DFT results

We ran DFT (r2SCAN) on Te₀.₅₈Si₀.₃₃As₀.₀₉ glass (remark: a learned potential made the glass) and found that its static dielectric constant is 11.6.
We ran DFT (r2SCAN) on amorphous Hf69Si31 oxide (remark: a learned potential made the glass) and found that its static dielectric constant is 13.2.
When Te₀.₅₁Ge₀.₂₂Si₀.₂Se₀.₀₇ glass is calculated with r²SCAN with HSE06's shift (remark: a learned potential made the glass), the refractive index at 1550 nm is 3.287.
When Ge₀.₅Se₀.₃₁Te₀.₁₉ glass is calculated with DFT (r2SCAN) (remark: a learned potential made the glass), the static dielectric constant is 27.2.
We ran DFT (r2SCAN) on Ti₀.₈₇Nb₀.₁₃O₂.₀₆ glass (remark: a learned potential made the glass) and found that its static dielectric constant is 30.6.
When Al₀.₄₁Si₀.₃B₀.₁₇Sr₀.₁₂O₁.₅₉ glass is calculated with DFT (r2SCAN) (remark: a learned potential made the glass), the static dielectric constant is 6.53.
We ran r²SCAN with HSE06's shift on Te₀.₈₈Ga₀.₁₂ glass (remark: a learned potential made the glass) and found that its refractive index at 1550 nm is 4.526.
When La₀.₅₇Zr₀.₄₃O₁.₇₁ glass is calculated with DFT (r2SCAN) (remark: a learned potential made the glass), the static dielectric constant is 24.5.
When amorphous Al60Zr29Lu11 oxide is calculated with r²SCAN+rVV10 (remark: a learned potential made the glass), the density is 4.720 g/cm³, the Young's modulus is 142 GPa, the mean coordination of the cations is 5.28, the mean bond length is 1.976 Å and the formation energy is -3.42 eV/atom.
We ran r²SCAN+rVV10 on hafnium zirconium oxynitride glass (Zr/(Hf+Zr) = 0.2, N/(N+O) = 0.5) (remark: a learned potential made the glass) and found that its density is 9.244 g/cm³, its Young's modulus is 158 GPa, its mean coordination of the cations is 5.95, its mean bond length is 2.144 Å and its formation energy is -2.67 eV/atom.
When amorphous B60Mg22Si18 oxide is calculated with DFT (r2SCAN) (remark: a learned potential made the glass), the static dielectric constant is 4.71.
We ran r²SCAN with HSE06's shift on Se₀.₄₂S₀.₃₁As₀.₂₇ glass (remark: a learned potential made the glass) and found that its refractive index at 1550 nm is 2.611.
When silicon zirconium calcium oxynitride glass (Zr/(Si+Zr+Ca) = 0.22, Ca/(Si+Zr+Ca) = 0.16, N/(N+O) = 0.55) is calculated with r²SCAN+rVV10 (remark: a learned potential made the glass), the density is 3.547 g/cm³, the Young's modulus is 137 GPa, the mean coordination of the cations is 4.78, the mean bond length is 1.997 Å and the formation energy is -2.11 eV/atom.
We ran r²SCAN with HSE06's shift on Ta₀.₅₃Sc₀.₄₇O₂.₀₃ glass (remark: a learned potential made the glass) and found that its calculated Tauc gap is 4.96 eV and its refractive index at 633 nm is 2.118.
When hafnium silicon oxynitride glass (Si/(Hf+Si) = 0.26, N/(N+O) = 0.15) is calculated with r²SCAN with HSE06's shift (remark: a learned potential made the glass), the calculated Tauc gap is 4.45 eV and the refractive index at 633 nm is 2.061.
When Si₀.₆₁Mg₀.₃₂Ti₀.₀₇O₁.₆₈ glass is calculated with DFT (r2SCAN) (remark: a learned potential made the glass), the static dielectric constant is 5.95.